r²SCAN predicts that the yttrium tin nitride Y3SnN in Pm-3m has a vF (rms) of 5.22 10⁵ m/s, a plasma frequency along the a axis of 4.17 eV, a b-axis plasma frequency of 4.17 eV and a plasma frequency along the c axis of 4.17 eV.

r²SCAN predicts that intermetallic Na2CdIn in F-43m has a magnetic moment per atom of 0.00 μ_B/atom.

r²SCAN with the coupling to phonons gives Y4ZnS3 in R-3m (spin-orbit: if heavy) a linear specific heat coefficient γel (r2SCAN, incl. any SOC correction) of 14.74 mJ/(mol K²).

HSE06 gives indium monoselenide in P63mc a calculated minimum direct band gap of 1.17 eV. In experiments on InSe (layered), the smallest direct gap is 1.42 eV (optical).

r²SCAN, with independent particles gives tetragonal diiron boride a k_film(193 nm) of 1.92, an optical constant n of the film at a wavelength of 193 nm of 1.61 and a film thickness required to reach an optical density of 3 at 193 nm of 56 nm.

r²SCAN gives ErSc(BO3)2 in R-3 a highest principal lattice thermal conductivity (LTC) at 300 K from an r2SCAN phonon BTE calculation of 8.56 W/(m·K).

r²SCAN+DMFT at 600 K with J = 1.1 eV and a fixed double counting, paramagnetic predicts that B20 MnSi in P213 (j: 1.1, double counting: fixed, kelvin: 600) has an Eg (DMFT, paramagnetic) of 0.0 eV and a largest single-axis instantaneous local moment from dynamical mean-field theory of 2.31 μ_B. Experimentally, MnSi (P213) has a band gap of 0 eV (a metal, no gap).

r²SCAN gives intermetallic LiSrIn4 in Cmcm a density ρ of 6.00 g/cm³, a formation energy with respect to competing phases of 59 meV/atom, a cohesive energy per atom of 2.56 eV per atom and an electronic DOS g(EF) of 0.32 per eV per atom.

Boltzmann equation in the hybrid HSE06 predicts that orthorhombic nickel arsenate (remark: without scattering by spins) has a HSE06 Boltzmann-transport lattice thermal conductivity anisotropy (highest/lowest direction) at 300 K of 1.33, a lowest directional lattice thermal conductivity at 300 K from the Boltzmann transport equation with HSE06 of 10.96 W/(m·K) and an orientation-averaged phonon thermal conductivity at 300 K calculated with the HSE06 hybrid functional of 12.74 W/(m·K).

r²SCAN predicts that Y2ZrO5 in Pnma (temperature: 300) has a r2SCAN phonon thermal conductivity κph in the direction of best heat conduction at 300 K of 8.07 W/(m·K), a κL (avg., isotopically pure, 300 K, r2SCAN-BTE) of 5.60 W/(m·K), a four-phonon contribution to the total scattering rate of heat-carrying phonons at 300 K (BTE, r2SCAN) of 4.0 %, a Λ at κ_cum/κL = 0.5 (r2SCAN phonon BTE, 300 K) of 39.0 nm, a lattice thermal conductivity κa at 300 K from r2SCAN BTE calculations of 4.32 W/(m·K) and a BTE-calculated b-direction phonon thermal conductivity κph at 300 K in r2SCAN of 8.07 W/(m·K).

DD-r²SCANH with spin-orbit coupling predicts that Na2ZrS3 in C2/m has a minimum direct energy gap less the fundamental gap with the dielectric-dependent hybrid DD-r²SCANH of 0.17 eV.

r²SCAN predicts that gallium antimonate in Cmmm has a volume per atom of 10.8 Å^3/atom.